Simulation summary

initially clean m-ZrO₂(001) after O → 2 Cl exchange at 0.9 O/nm² (rearranged structure) (1.07 nm² cell) was studied in r²SCAN+rVV10 (remark: from a provisional projection), where its mean ICOHP per Cl–Zr bond, added Cl with 2 Zr neighbours equals -2.94 eV and its average Cl–Zr ICOBI of added Cl atoms coordinated to 2 Zr equals 0.44.